the reaction SiF3* → SiF2* + F* on Si-terminated IrSi(011) (axes b < a < c) by r²SCAN+rVV10//rev-vdW-DF2 (remark: not checked against measurements) → reaction energy at infinite separation of the adsorbed species -0.55 eV